Simulation summary

InAuSb2 (P3m1), on the lattice of InGaSb2 by RPBE+D3 => density of states within about 0.2 eV of the Fermi level 0.814 states/eV per atom
titanium disilicide (#71) by r2SCAN+D3(BJ) => density of states at the Fermi level 0.401 states/eV per atom, mean Fermi velocity 6.857 10⁵ m/s